Relaxed structures from a DFT study of an adatom of Ni on free-standing monolayer SnSe (puckered)

They can include metastable forms and reference structures, such as a clean host or a free molecule. Learned potentials proposed many of the starting structures, and made any amorphous part.

A slab (NiSe50Sn50), relaxed in HSE06:
101
Lattice="20.9809 0 0 0 22.5508 0 0 0 19" pbc="T T F"
Sn 12.553 13.594 7.832
Sn 8.389 0.036 7.893
Sn 12.582 0.024 7.888
Sn 16.785 0.029 7.928
Sn 8.365 4.539 7.929
Sn 16.819 4.492 7.947
Sn 12.59 4.565 7.915
Sn 8.365 9.041 7.897
Sn 12.584 9.045 7.872
Sn 0.011 9.089 7.943
Sn 16.78 9.131 7.873
Sn 0.014 13.577 7.898
Sn 4.203 13.572 7.888
Sn 8.382 13.551 7.866
Sn 16.777 13.587 7.868
Sn 0.007 18.086 7.907
Sn 4.198 18.084 7.904
Sn 8.38 18.084 7.86
Sn 12.579 18.079 7.856
Sn 16.789 18.082 7.878
Sn 0.023 0.048 7.974
Sn 4.197 0.053 7.954
Sn 4.131 4.528 8.02
Sn 4.154 9.013 7.954
Se 14.66 11.733 8.033
Se 10.477 16.201 8.031
Se 14.699 16.21 8.043
Se 18.863 2.515 8.075
Se 10.496 2.693 8.105
Se 14.685 2.674 8.112
Se 6.277 7.171 8.145
Se 10.484 7.179 8.088
Se 14.721 7.193 8.068
Se 18.87 7.278 8.134
Se 2.11 11.705 8.106
Se 6.282 11.678 8.071
Se 10.493 11.679 8.052
Se 18.89 11.704 8.084
Se 2.098 16.208 8.088
Se 6.292 16.199 8.072
Se 18.891 16.207 8.077
Se 2.114 20.701 8.136
Se 6.309 20.709 8.063
Se 10.489 20.705 8.063
Se 14.666 20.686 8.077
Se 18.891 20.727 8.126
Se 6.276 2.667 8.151
Se 2.051 7.144 8.22
Se 2.045 2.68 8.266
Sn 20.844 4.579 8.448
Se 12.609 9.432 10.539
Se 16.726 9.54 10.542
Se 8.398 13.932 10.529
Se 12.57 13.976 10.496
Se 16.772 13.956 10.533
Se 8.4 18.443 10.523
Se 12.571 18.417 10.527
Se 16.773 18.438 10.549
Se 4.279 0.326 10.614
Se 16.704 0.341 10.619
Se 8.424 0.393 10.566
Se 12.575 0.403 10.553
Se 8.404 4.928 10.593
Se 16.785 4.887 10.609
Se 12.614 4.98 10.577
Se -0.001 9.485 10.61
Se 4.204 9.463 10.606
Se 8.401 9.46 10.558
Se -0.001 13.958 10.565
Se 4.206 13.957 10.556
Se -0.002 18.437 10.578
Se 4.215 18.444 10.574
Se 0.011 0.374 10.672
Sn 18.841 2.083 10.737
Se 4.215 4.947 10.685
Sn 14.652 6.933 10.729
Sn 6.306 11.341 10.741
Sn 10.487 11.324 10.718
Sn 14.64 11.402 10.703
Sn 6.312 15.823 10.736
Sn 10.472 15.85 10.699
Sn 14.664 15.838 10.711
Sn 18.874 15.83 10.741
Sn 10.481 20.308 10.729
Sn 14.661 20.301 10.736
Sn 6.292 20.355 10.735
Sn 6.308 2.235 10.807
Sn 10.494 2.281 10.763
Sn 14.656 2.295 10.778
Ni 19.088 4.609 10.824
Sn 6.318 6.8 10.814
Sn 10.482 6.816 10.758
Sn 18.79 7.095 10.822
Sn 2.114 11.354 10.775
Sn 18.874 11.382 10.753
Sn 2.107 15.829 10.752
Sn 2.119 20.3 10.79
Sn 18.873 20.29 10.782
Sn 2.097 2.264 10.919
Sn 2.176 6.879 10.903
Se 0.31 4.752 11.168

A slab (NiSe50Sn50, charge -1, net moment 1 μB), relaxed in HSE06:
101
Lattice="20.9809 0 0 0 22.5508 0 0 0 19" pbc="T T F"
Sn 4.286 9.084 7.734
Sn 4.241 13.584 7.714
Sn 8.434 13.569 7.705
Sn 20.975 13.581 7.732
Sn 0.028 4.651 7.82
Sn 8.404 8.965 7.81
Sn 12.568 8.997 7.846
Sn 0.021 9.108 7.784
Sn 16.735 9.067 7.813
Sn 12.55 13.566 7.758
Sn 16.739 13.569 7.762
Sn 4.221 18.089 7.785
Sn 8.4 18.116 7.798
Sn 12.571 18.086 7.828
Sn 20.966 18.072 7.833
Se 10.491 11.649 7.94
Se 2.103 11.724 7.888
Se 6.334 11.7 7.887
Se 14.659 11.682 7.947
Se 18.865 11.705 7.926
Se 2.124 16.186 7.926
Se 6.315 16.207 7.905
Se 10.482 16.197 7.894
Sn 16.719 18.081 7.868
Sn 20.932 22.438 7.907
Sn 4.177 0.062 8.009
Sn 8.412 0.056 7.961
Sn 4.094 4.47 8.026
Sn 8.356 4.493 7.986
Sn 12.66 4.467 8.036
Sn 16.826 4.567 8.03
Se 18.865 7.244 8.031
Se 2.166 7.288 7.987
Se 14.644 16.162 7.976
Se 18.842 16.21 7.976
Se 18.859 20.504 8.007
Se 2.09 20.649 8.046
Se 6.298 20.734 8.036
Sn 12.668 0.063 8.064
Se 6.289 7.12 8.05
Se 10.501 7.083 8.063
Se 14.679 7.15 8.101
Se 10.526 20.75 8.116
Se 6.228 2.629 8.196
Se 10.501 2.653 8.202
Se 18.982 2.8 8.206
Se 14.797 2.609 8.327
Se 14.762 20.769 8.261
Se 1.929 2.672 8.353
Sn 16.95 0.085 8.565
Se 8.398 9.441 10.446
Se 0.022 9.538 10.432
Se 4.25 9.546 10.382
Se 0.009 13.936 10.398
Se 4.232 13.924 10.378
Se 8.393 13.946 10.356
Se 12.542 13.927 10.417
Se 16.762 13.916 10.427
Se 4.223 18.399 10.449
Se 0.086 5.292 10.453
Se 12.57 9.456 10.488
Se 16.766 9.506 10.465
Se 0.043 18.302 10.527
Se 12.494 18.3 10.483
Se 8.371 18.392 10.458
Se 20.935 0.041 10.582
Se 8.371 0.379 10.634
Se 8.362 4.938 10.627
Se 4.149 4.999 10.638
Sn 10.472 11.329 10.612
Sn 2.147 11.406 10.561
Sn 6.355 11.393 10.562
Sn 14.641 11.363 10.618
Sn 18.877 11.39 10.595
Sn 2.132 15.804 10.579
Sn 6.33 15.829 10.57
Sn 14.63 15.78 10.634
Sn 18.87 15.778 10.628
Sn 10.476 15.888 10.577
Se 16.718 18.333 10.566
Se 4.183 0.236 10.659
Se 12.573 0.433 10.737
Se 12.598 4.945 10.672
Se 16.862 5.02 10.675
Sn 6.26 6.822 10.734
Sn 10.463 6.803 10.742
Sn 18.868 7.024 10.709
Sn 2.195 7.052 10.674
Sn 18.887 20.048 10.66
Sn 10.456 20.202 10.746
Sn 2.112 20.275 10.714
Sn 6.198 20.404 10.705
Sn 14.71 6.842 10.776
Ni 18.644 0.044 10.892
Sn 6.171 2.15 10.85
Sn 10.443 2.275 10.86
Sn 19.188 2.519 10.866
Sn 14.672 20.258 10.893
Sn 14.655 2.291 11.003
Sn 1.37 2.539 10.976
Se 16.432 0.096 11.295

A slab (NiSe50Sn50, charge -1, net moment 1 μB), relaxed in HSE06:
101
Lattice="20.9809 0 0 0 22.5508 0 0 0 19" pbc="T T F"
Sn 16.547 0.117 7.077
Se 18.644 20.821 7.108
Sn 12.628 13.455 7.227
Sn 12.456 0.099 7.263
Se 18.992 2.568 7.254
Sn 12.422 4.681 7.284
Sn 16.6 4.778 7.328
Sn 16.885 8.943 7.261
Sn 12.394 9.224 7.278
Sn 16.805 13.554 7.258
Sn 8.204 13.724 7.331
Sn 12.563 18.043 7.251
Sn 16.719 18.123 7.252
Se 14.539 2.859 7.397
Sn 8.238 4.6 7.434
Se 14.82 7.072 7.422
Sn 0.025 9.013 7.41
Sn 8.204 9.121 7.353
Se 10.605 11.53 7.404
Se 14.766 11.64 7.413
Sn 20.947 13.64 7.386
Sn 4.059 13.705 7.432
Se 14.675 16.202 7.426
Sn 8.413 17.966 7.353
Sn 20.898 18.251 7.415
Se 14.543 20.761 7.393
Sn 8.332 0.05 7.462
Sn 20.611 0.256 7.526
Sn 0.196 4.289 7.535
Se 10.325 7.313 7.5
Sn 4.095 9.068 7.451
Se 18.922 11.728 7.515
Se 6.431 16.024 7.542
Se 10.537 16.13 7.476
Se 18.848 16.316 7.523
Se 10.443 20.741 7.524
Se 10.38 2.768 7.55
Se 18.985 7.092 7.564
Se 6.169 7.195 7.63
Se 2.034 11.768 7.618
Se 6.126 11.844 7.579
Sn 3.994 18.404 7.588
Sn 3.995 4.295 7.709
Se 2.089 7.165 7.703
Se 1.996 16.422 7.675
Sn 4.147 22.507 7.738
Se 6.238 2.653 7.798
Se 6.343 20.68 7.759
Se 2.213 20.584 8.163
Se 2.048 2.349 8.358
Se 16.605 0.504 9.746
Sn 18.717 20.608 9.769
Se 12.545 0.507 9.914
Sn 18.881 2.069 9.871
Se 12.513 5.071 9.942
Se 12.684 9.349 9.916
Se 16.831 9.401 9.91
Se 12.68 13.863 9.891
Se 16.767 13.958 9.911
Se 12.612 18.445 9.911
Se 16.713 18.587 9.911
Se 16.772 4.882 9.995
Se 8.287 9.573 10.002
Se 8.587 13.75 9.972
Se 20.899 14.047 10.05
Se 8.561 18.337 10.02
Ni 20.511 0.075 10.144
Se 8.482 0.437 10.123
Sn 14.601 2.434 10.052
Se 20.942 4.874 10.142
Se 8.37 5.042 10.074
Sn 14.673 6.882 10.112
Se 4.134 9.522 10.102
Se 20.948 9.468 10.064
Sn 14.707 11.242 10.084
Sn 10.417 11.427 10.088
Se 4.053 14.106 10.102
Sn 10.563 15.688 10.14
Sn 14.692 15.814 10.086
Se 20.644 18.627 10.072
Sn 14.61 20.4 10.072
Sn 10.495 2.377 10.212
Sn 18.864 6.718 10.237
Sn 10.438 6.949 10.171
Sn 18.848 11.315 10.178
Sn 6.204 11.425 10.238
Sn 6.223 15.911 10.221
Sn 18.787 15.903 10.188
Se 4.534 18.174 10.201
Sn 10.545 20.295 10.178
Se 4.19 4.993 10.279
Sn 6.243 6.882 10.302
Sn 2.022 11.362 10.275
Sn 1.966 15.938 10.309
Se 4.477 0.298 10.4
Sn 2.012 6.768 10.37
Sn 6.472 20.159 10.392
Sn 6.417 2.267 10.462
Sn 1.956 20.092 10.826
Sn 2.426 2.009 11.081
Se 0.959 22.43 11.923

A slab (NiSe50Sn50), relaxed in HSE06:
101
Lattice="20.9809 0 0 0 22.5508 0 0 0 19" pbc="T T F"
Se 18.656 20.806 7.294
Sn 16.56 0.161 7.398
Sn 12.46 0.083 7.511
Sn 12.709 13.426 7.539
Sn 12.585 18.025 7.526
Sn 16.73 18.09 7.471
Sn 8.319 4.602 7.632
Sn 12.456 4.678 7.561
Sn 16.935 8.873 7.613
Sn 8.266 9.165 7.595
Sn 12.454 9.21 7.579
Sn 16.848 13.495 7.557
Sn 20.955 13.572 7.646
Sn 8.212 13.715 7.613
Sn 8.447 17.939 7.612
Sn 20.911 18.212 7.611
Sn 8.383 0.01 7.657
Se 14.542 2.834 7.729
Sn 16.671 4.678 7.727
Sn 0.035 8.958 7.709
Sn 4.11 9.044 7.688
Se 10.704 11.497 7.708
Sn 4.054 13.679 7.689
Se 14.722 16.192 7.744
Se 14.566 20.777 7.686
Se 10.423 2.751 7.8
Sn 4.165 4.436 7.789
Se 14.931 6.941 7.767
Se 6.241 7.233 7.838
Se 10.366 7.34 7.776
Se 14.818 11.601 7.76
Se 18.943 11.661 7.836
Se 6.132 11.838 7.85
Se 6.457 15.989 7.825
Se 10.57 16.106 7.767
Se 18.852 16.312 7.797
Sn 4.042 18.322 7.813
Se 10.473 20.691 7.775
Sn 0.104 4.3 7.875
Se 19.012 7.034 7.937
Se 2.045 11.729 7.901
Se 1.992 16.399 7.924
Sn 4.273 22.508 7.869
Se 6.316 2.671 7.959
Se 2.108 7.107 7.966
Se 6.387 20.639 7.954
Se 19.096 2.338 8.06
Se 2.17 2.459 8.221
Se 2.3 20.574 8.217
Sn 20.712 0.07 8.294
Sn 18.625 20.419 9.885
Se 16.494 0.454 10.095
Se 12.514 0.467 10.177
Se 12.506 5.06 10.228
Se 12.773 9.263 10.226
Se 12.719 13.862 10.215
Se 16.812 13.924 10.214
Se 12.618 18.429 10.181
Se 16.725 18.66 10.168
Se 8.49 0.405 10.321
Se 8.41 5.033 10.283
Se 16.879 9.343 10.268
Se 4.164 9.488 10.346
Se 8.309 9.592 10.26
Se 8.631 13.714 10.258
Se 20.915 14.019 10.308
Se 8.54 18.329 10.283
Se 20.676 18.678 10.279
Sn 14.534 2.408 10.386
Se 16.855 4.749 10.398
Se 4.302 5.013 10.414
Sn 14.664 6.846 10.45
Sn 10.451 6.949 10.45
Se 0.017 9.412 10.366
Sn 14.764 11.175 10.434
Sn 10.427 11.431 10.389
Se 4.047 14.103 10.363
Sn 10.586 15.69 10.434
Sn 14.715 15.755 10.399
Sn 10.534 20.272 10.442
Sn 14.525 20.479 10.367
Se 4.465 0.368 10.53
Sn 10.47 2.358 10.464
Se 0.07 4.801 10.506
Sn 6.331 6.911 10.513
Sn 18.896 11.257 10.508
Sn 6.207 11.416 10.51
Sn 6.196 15.925 10.507
Sn 18.824 15.853 10.467
Se 4.499 18.185 10.454
Sn 6.459 2.276 10.631
Sn 18.91 6.616 10.614
Sn 2.101 6.751 10.64
Sn 2.052 11.317 10.564
Sn 1.971 15.923 10.569
Sn 6.461 20.17 10.606
Sn 18.737 1.95 10.685
Ni 20.038 22.2 10.736
Sn 2.523 2.343 10.908
Sn 1.963 20.34 10.89
Se 0.897 0.287 11.706

A slab (NiSe50Sn50), relaxed in HSE06:
101
Lattice="20.9809 0 0 0 22.5508 0 0 0 19" pbc="T T F"
Sn 4.204 0.045 8.016
Sn 8.393 0.037 7.995
Sn 12.582 0.044 8.015
Sn 8.394 4.558 8.036
Sn 0.002 9.107 8.031
Sn 4.185 9.053 8.026
Sn 8.395 9.061 8.011
Sn 12.603 9.052 8.027
Sn 16.785 9.104 8.037
Sn 0.008 13.588 7.998
Sn 4.216 13.595 7.971
Sn 8.394 13.569 7.978
Sn 12.575 13.591 7.975
Sn 16.779 13.586 8
Sn -0.001 18.095 7.998
Sn 4.198 18.091 7.986
Sn 8.395 18.095 7.97
Sn 12.591 18.09 7.988
Sn 16.786 18.095 7.999
Sn 0.008 0.059 8.052
Sn 16.777 0.058 8.051
Sn 4.184 4.565 8.065
Sn 12.602 4.562 8.066
Se 18.884 2.559 8.184
Se 6.29 2.695 8.231
Se 10.495 2.692 8.232
Sn 20.948 4.542 8.241
Se 6.292 7.193 8.228
Se 10.494 7.193 8.23
Se 2.116 11.727 8.181
Se 6.289 11.697 8.177
Se 10.497 11.697 8.178
Se 14.673 11.722 8.187
Se 18.884 11.707 8.208
Se 2.087 16.219 8.176
Se 6.296 16.214 8.162
Se 10.491 16.212 8.163
Se 14.699 16.219 8.179
Se 18.883 16.219 8.188
Se 2.112 20.714 8.206
Se 6.305 20.709 8.168
Se 10.479 20.709 8.167
Se 14.674 20.713 8.206
Se 18.884 20.746 8.228
Se 2.103 2.678 8.272
Se 14.684 2.677 8.27
Sn 16.82 4.544 8.257
Se 2.07 7.19 8.258
Se 14.716 7.188 8.259
Se 18.886 7.256 8.283
Se 4.207 13.98 10.636
Se 8.392 13.954 10.641
Se 12.581 13.976 10.641
Se 8.394 18.452 10.633
Se 0.044 0.392 10.742
Se 4.244 0.379 10.678
Se 8.39 0.4 10.667
Se 12.539 0.373 10.677
Se 16.744 0.391 10.74
Se 8.392 4.944 10.7
Se 4.193 4.974 10.731
Se 12.589 4.971 10.731
Se 0.036 9.518 10.698
Se 4.197 9.466 10.686
Se 8.392 9.473 10.671
Se 12.588 9.467 10.687
Se 16.757 9.51 10.705
Se 0.005 13.969 10.664
Se 16.783 13.968 10.665
Se 4.207 18.448 10.655
Se 12.578 18.449 10.657
Se 0.004 18.458 10.668
Se 16.783 18.458 10.669
Sn 18.885 2.129 10.841
Sn 6.305 11.349 10.847
Sn 10.482 11.349 10.847
Sn 2.112 15.847 10.843
Sn 10.478 15.849 10.83
Sn 14.677 15.845 10.845
Sn 6.31 15.852 10.828
Sn 6.3 20.338 10.838
Sn 10.489 20.342 10.838
Sn 2.123 2.297 10.938
Sn 6.3 2.268 10.888
Sn 10.485 2.264 10.888
Sn 14.665 2.294 10.936
Se 0.158 4.822 10.921
Se 16.612 4.815 10.939
Sn 6.311 6.822 10.896
Sn 10.476 6.821 10.898
Sn 2.145 6.907 10.928
Sn 14.638 6.903 10.93
Sn 2.136 11.391 10.851
Sn 14.653 11.384 10.856
Sn 18.886 11.386 10.876
Sn 18.884 15.844 10.853
Sn 2.118 20.322 10.864
Sn 14.668 20.322 10.865
Sn 18.884 20.313 10.884
Ni 18.875 4.653 11.03
Sn 18.892 7.132 10.975

A slab (NiSe50Sn50, charge -2), relaxed in HSE06:
101
Lattice="20.9809 0 0 0 22.5508 0 0 0 19" pbc="T T F"
Sn 8.422 9.068 7.246
Sn 12.561 9.067 7.247
Sn 4.214 9.06 7.32
Sn 16.768 9.061 7.321
Sn 8.391 13.567 7.306
Sn 12.589 13.568 7.307
Sn 4.22 4.528 7.449
Sn 8.37 4.454 7.443
Sn 12.612 4.454 7.443
Sn 0.001 9.083 7.365
Se 10.491 11.631 7.368
Sn 4.194 13.648 7.441
Sn 16.787 13.648 7.441
Sn 0 4.533 7.527
Sn 16.763 4.527 7.452
Se 2.092 7.205 7.545
Se 6.295 7.186 7.483
Se 10.492 7.17 7.456
Se 14.688 7.185 7.485
Se 18.889 7.206 7.547
Se 6.264 11.726 7.463
Se 14.718 11.728 7.463
Sn 0.001 13.656 7.509
Se 2.093 11.754 7.563
Se 18.887 11.754 7.562
Se 6.34 16.197 7.641
Se 14.641 16.198 7.638
Se 10.491 16.261 7.633
Sn 8.387 18.118 7.582
Sn 12.592 18.119 7.582
Sn 8.318 0.017 7.696
Sn 12.662 0.018 7.697
Se 10.491 2.593 7.716
Sn 4.191 18.092 7.745
Sn 16.79 18.094 7.745
Se 6.275 2.613 7.771
Se 14.707 2.613 7.772
Se 2.132 2.722 7.824
Se 18.849 2.722 7.826
Se 18.892 16.226 7.849
Se 10.491 20.74 7.827
Sn 0 22.352 7.795
Se 2.089 16.223 7.851
Sn 0.002 18.18 7.901
Sn 3.987 22.455 7.909
Sn 16.995 22.457 7.911
Se 6.208 20.703 7.971
Se 14.772 20.704 7.97
Se 1.983 20.63 8.567
Se 18.997 20.631 8.564
Se 8.397 9.455 9.885
Se 12.584 9.457 9.887
Se 0 9.475 10.022
Se 4.215 9.461 9.97
Se 16.766 9.463 9.971
Se 8.454 13.79 9.951
Se 12.528 13.792 9.952
Se 8.418 5.02 10.052
Se 12.565 5.02 10.053
Se 0 5.084 10.148
Se 4.246 5.068 10.076
Se 16.736 5.068 10.079
Sn 10.491 6.908 10.137
Sn 6.337 11.338 10.127
Sn 14.644 11.339 10.128
Sn 10.49 11.424 10.059
Se 4.257 13.883 10.109
Se 16.724 13.884 10.11
Sn 2.133 6.933 10.22
Sn 6.356 6.937 10.161
Sn 14.626 6.936 10.163
Sn 18.85 6.933 10.223
Sn 2.118 11.344 10.209
Sn 18.865 11.344 10.208
Se -0.001 13.855 10.19
Se 8.393 0.46 10.334
Se 12.59 0.459 10.335
Se 0.001 0.929 10.27
Sn 10.49 15.64 10.257
Sn 6.256 15.882 10.324
Sn 14.724 15.884 10.321
Se 8.438 18.406 10.264
Se 12.543 18.406 10.265
Sn 10.491 2.326 10.399
Se 4.398 18.114 10.393
Se 16.581 18.115 10.392
Se 4.2 0.574 10.481
Se 16.783 0.572 10.485
Sn 6.296 2.37 10.461
Sn 14.688 2.368 10.461
Sn 2.204 2.59 10.512
Sn 18.78 2.589 10.514
Sn 2.131 15.724 10.479
Sn 18.851 15.724 10.477
Sn 10.489 20.318 10.468
Se 0 18.06 10.6
Sn 6.272 20.146 10.597
Sn 14.707 20.148 10.596
Sn 1.69 20.134 11.347
Sn 19.287 20.134 11.345
Ni -0.002 21.809 11.754

A slab (NiSe50Sn50, charge -2), relaxed in HSE06:
101
Lattice="20.9809 0 0 0 22.5508 0 0 0 19" pbc="T T F"
Sn 16.625 0.04 7.108
Sn 12.616 13.448 7.138
Se 18.688 20.751 7.15
Sn 12.533 0.051 7.249
Sn 12.491 4.638 7.236
Sn 16.871 8.938 7.19
Sn 12.439 9.192 7.196
Sn 16.81 13.589 7.213
Sn 8.228 13.673 7.216
Sn 12.57 18.002 7.177
Se 18.957 2.566 7.258
Sn 16.688 4.691 7.281
Sn 0.025 9.005 7.323
Sn 4.119 9.027 7.334
Sn 8.25 9.085 7.251
Se 10.571 11.486 7.27
Se 14.782 11.652 7.324
Sn 20.966 13.635 7.298
Sn 4.084 13.672 7.316
Se 14.637 16.137 7.313
Sn 8.417 17.95 7.252
Sn 16.741 18.096 7.262
Sn 8.355 0.052 7.384
Se 14.596 2.808 7.362
Sn 0.152 4.264 7.449
Sn 8.283 4.575 7.36
Se 14.817 7.072 7.35
Se 10.378 7.268 7.402
Se 18.924 11.738 7.42
Se 6.148 11.796 7.438
Se 6.43 16.017 7.405
Se 10.52 16.104 7.371
Sn 20.911 18.269 7.408
Se 10.465 20.743 7.444
Se 14.594 20.686 7.39
Sn 20.691 0.179 7.488
Se 10.431 2.73 7.484
Se 6.188 7.14 7.507
Se 18.978 7.088 7.483
Se 2.054 11.734 7.491
Se 18.896 16.289 7.458
Sn 4.013 18.371 7.465
Sn 3.995 4.297 7.615
Se 2.087 7.152 7.589
Se 2.024 16.399 7.56
Se 6.35 20.688 7.645
Sn 4.158 22.52 7.607
Se 6.255 2.654 7.693
Se 2.221 20.596 7.986
Se 2.035 2.355 8.238
Se 16.649 0.463 9.776
Se 12.686 9.374 9.834
Se 16.836 9.418 9.831
Se 12.625 13.787 9.779
Se 12.574 18.398 9.84
Se 12.585 0.47 9.895
Sn 19.014 1.937 9.89
Se 16.794 4.88 9.942
Se 12.548 5.048 9.887
Se 8.307 9.523 9.888
Se 8.542 13.73 9.857
Se 16.789 13.991 9.862
Se 8.549 18.334 9.915
Se 16.62 18.287 9.91
Sn 18.991 20.882 9.854
Ni 20.737 0.139 10
Se 8.482 0.43 10.046
Sn 14.66 2.395 10.018
Se 8.398 5.024 9.994
Sn 14.715 6.862 10.03
Se 4.155 9.488 9.978
Se 20.958 9.471 9.97
Sn 14.707 11.273 9.992
Sn 10.471 11.429 9.956
Se 20.95 14.013 9.956
Se 4.093 14.065 9.979
Sn 10.567 15.624 10.031
Sn 14.755 15.926 10
Sn 10.531 2.342 10.142
Se 20.956 4.886 10.059
Sn 10.468 6.931 10.074
Sn 18.863 11.328 10.076
Sn 2.052 11.353 10.146
Sn 6.242 11.384 10.1
Sn 6.24 15.89 10.082
Sn 18.831 15.91 10.117
Se 4.523 18.166 10.079
Se 20.751 18.601 10.063
Sn 14.683 20.236 10.056
Sn 10.544 20.279 10.089
Se 4.196 4.983 10.183
Sn 18.886 6.723 10.157
Sn 6.261 6.873 10.179
Sn 2.002 15.928 10.194
Se 4.452 0.296 10.272
Sn 2.028 6.767 10.26
Sn 6.459 20.154 10.274
Sn 6.398 2.258 10.353
Sn 2.009 20.164 10.677
Sn 2.364 1.981 10.98
Se 0.924 22.44 11.892

A slab (NiSe50Sn50, charge +2), relaxed in rev-vdW-DF2:
101
Lattice="21.3365 0 0 0 21.9672 0 0 0 19" pbc="T T F"
Se 2.197 20.148 7.902
Se 19.143 20.148 7.901
Sn 0 0.122 7.97
Sn 4.356 0.163 7.977
Sn 16.983 0.164 7.978
Sn 4.287 17.639 8.048
Sn 17.052 17.639 8.049
Sn 8.56 0.116 8.056
Sn 12.78 0.115 8.057
Sn 0.001 4.532 8.1
Sn 4.249 4.531 8.094
Sn 8.555 4.539 8.133
Sn 12.785 4.54 8.133
Sn 17.09 4.53 8.095
Sn 8.55 17.661 8.101
Sn 12.789 17.66 8.102
Se 2.133 2.572 8.24
Se 6.377 2.555 8.192
Se 10.67 2.591 8.239
Se 14.963 2.555 8.193
Se 19.208 2.571 8.24
Sn 0.001 8.91 8.164
Sn 4.25 8.912 8.165
Sn 8.509 8.898 8.188
Sn 12.831 8.897 8.188
Sn 17.089 8.912 8.165
Sn 0.001 13.292 8.175
Sn 4.275 13.256 8.165
Sn 8.548 13.273 8.178
Sn 12.792 13.273 8.178
Sn 17.063 13.255 8.165
Sn 0.001 17.659 8.241
Se 6.423 20.149 8.205
Se 10.67 20.135 8.235
Se 14.917 20.148 8.206
Se 10.67 6.864 8.271
Se 2.134 6.959 8.277
Se 6.411 6.965 8.286
Se 14.929 6.964 8.286
Se 19.206 6.958 8.277
Se 2.141 11.34 8.306
Se 6.455 11.288 8.3
Se 14.885 11.288 8.301
Se 19.198 11.34 8.306
Se 10.67 11.352 8.332
Se 2.16 15.71 8.273
Se 6.399 15.734 8.272
Se 10.67 15.717 8.292
Se 14.941 15.733 8.272
Se 19.18 15.71 8.274
Sn 2.426 20.035 10.55
Sn 18.914 20.034 10.549
Se 0.002 0.402 10.73
Se 4.157 0.254 10.753
Se 17.182 0.254 10.754
Se 8.528 0.391 10.786
Se 12.811 0.391 10.787
Se 0.002 4.736 10.825
Se 4.255 4.752 10.82
Se 17.086 4.751 10.821
Se 8.541 17.945 10.822
Se 12.799 17.944 10.822
Se 4.216 18.031 10.798
Se 17.123 18.031 10.799
Sn 6.498 2.395 10.886
Sn 14.84 2.395 10.888
Se 8.471 4.69 10.88
Se 12.868 4.69 10.881
Se 0.002 9.145 10.883
Se 4.26 9.144 10.889
Se 8.57 9.087 10.915
Se 12.77 9.087 10.915
Se 17.079 9.143 10.889
Se 4.32 13.489 10.877
Se 17.02 13.49 10.876
Se 0.002 13.589 10.887
Se 8.525 13.555 10.908
Se 12.815 13.556 10.908
Sn 6.494 19.941 10.926
Sn 14.845 19.94 10.927
Sn 10.669 2.33 10.952
Sn 2.186 2.367 10.954
Sn 19.154 2.364 10.954
Sn 2.117 6.704 10.996
Sn 6.365 6.707 11.003
Sn 10.668 6.715 10.972
Sn 14.974 6.706 11.003
Sn 19.221 6.703 10.997
Sn 10.67 11.036 11.046
Sn 2.125 11.1 11.03
Sn 6.378 11.084 11.024
Sn 14.961 11.083 11.025
Sn 19.213 11.099 11.03
Sn 6.426 15.448 10.985
Sn 14.913 15.448 10.985
Sn 2.167 15.522 11.009
Sn 10.67 15.499 11.015
Sn 19.171 15.521 11.01
Se 0.001 17.802 10.983
Sn 10.669 19.878 10.954
Ni 0.001 20.098 11.099

A slab (NiSe50Sn50, charge +1, net moment 1 μB), relaxed in rev-vdW-DF2:
101
Lattice="21.3365 0 0 0 21.9672 0 0 0 19" pbc="T T F"
Sn 4.336 0.138 7.93
Sn 17.003 0.139 7.932
Sn 8.555 0.109 7.955
Sn 12.785 0.109 7.956
Sn 0.001 4.485 8.031
Sn 4.247 4.507 8.002
Sn 8.548 4.533 7.995
Sn 12.79 4.533 7.995
Sn 17.091 4.507 8.003
Sn 0.001 8.896 8.048
Sn 4.245 8.895 8.035
Sn 8.515 8.893 8.023
Sn 12.823 8.892 8.023
Sn 17.094 8.895 8.035
Sn 4.258 13.27 8.036
Sn 8.533 13.251 8.012
Sn 12.806 13.252 8.012
Sn 17.08 13.269 8.036
Sn 4.283 17.641 7.982
Sn 8.548 17.644 7.973
Sn 12.791 17.644 7.973
Sn 17.056 17.642 7.984
Se 2.22 20.128 7.958
Se 19.12 20.128 7.96
Sn 0.001 0.057 8.067
Se 6.397 2.569 8.085
Se 10.67 2.584 8.103
Se 14.942 2.569 8.086
Se 10.669 6.916 8.119
Se 6.391 6.953 8.134
Se 14.948 6.952 8.133
Se 6.416 11.309 8.139
Se 10.67 11.317 8.143
Se 14.922 11.309 8.139
Sn 0.001 13.309 8.074
Se 6.42 15.708 8.117
Se 10.669 15.712 8.125
Se 14.919 15.708 8.116
Se 6.427 20.14 8.104
Se 10.67 20.132 8.101
Se 14.913 20.14 8.105
Se 2.13 2.542 8.171
Se 19.209 2.541 8.171
Se 2.126 6.947 8.158
Se 19.213 6.947 8.158
Se 2.126 11.347 8.172
Se 19.213 11.347 8.172
Se 2.146 15.74 8.185
Se 19.192 15.739 8.186
Sn 0 17.713 8.196
Sn 2.475 20.003 10.643
Sn 18.868 20.002 10.646
Se 4.259 0.333 10.69
Se 17.08 0.334 10.691
Se 8.544 0.385 10.679
Se 12.796 0.384 10.679
Se 0.001 4.737 10.748
Se 8.509 4.734 10.727
Se 12.829 4.735 10.726
Se 4.266 4.755 10.721
Se 17.073 4.754 10.722
Se 8.544 9.109 10.742
Se 12.795 9.108 10.742
Se 4.307 13.503 10.746
Se 8.543 13.519 10.735
Se 12.796 13.519 10.734
Se 17.031 13.503 10.746
Se 4.32 17.941 10.722
Se 8.557 17.922 10.694
Se 12.782 17.922 10.694
Se 17.02 17.939 10.724
Se 0.001 0.43 10.807
Sn 10.671 2.332 10.815
Sn 6.486 2.363 10.786
Sn 14.854 2.362 10.787
Sn 6.388 6.711 10.849
Sn 10.669 6.714 10.827
Sn 14.949 6.711 10.848
Se 0.001 9.147 10.765
Se 4.26 9.146 10.753
Se 17.078 9.145 10.753
Se 0.001 13.584 10.787
Sn 6.424 15.438 10.83
Sn 14.914 15.439 10.83
Sn 10.67 15.454 10.843
Sn 6.506 19.893 10.817
Sn 10.669 19.866 10.815
Sn 14.834 19.891 10.819
Sn 2.215 2.352 10.886
Sn 19.122 2.354 10.886
Sn 2.123 6.694 10.874
Sn 19.216 6.694 10.874
Sn 10.669 11.047 10.857
Sn 2.129 11.097 10.888
Sn 6.384 11.082 10.861
Sn 14.954 11.081 10.861
Sn 19.21 11.096 10.889
Sn 2.163 15.519 10.912
Sn 19.173 15.516 10.912
Se -0.001 17.818 10.921
Ni 0.004 20.117 11.07
